DFT results

Calculations on a surface Ir atom (bonded to 9 Ir, and to Cl of the adsorbate; 0.1 Å above the adsorbate-free surface's top heavy atom) beside intact adsorbed SiMe3Cl on bare Ir(111) (coverage 0.98 per nm²) with PBEsol ΔSCF on r²SCAN+rVV10 geometries (remark: its lab check passed, but had no case like this; at best metastable, as a reacted form is lower) yield an EB(Ir 4f7/2) (EF = 0, calibrated to one experimental line) of 60.53 eV and an EB(Ir 4f7/2) − EB(substrate Ir 4f7/2) of -0.28 eV.